Simulation summary

Crystal, Space group, Method, Formation energy from the elements [eV per atom]
CoFe8P, P63/mmc, r2SCAN, -0.05
Bi15Mn7Ca38N15, C2/m, r2SCAN+rVV10, -1.11
VOSe, C2/m, HSE06+D3, -1.62
SrTaSO7, Aea2, r2SCAN, -2.46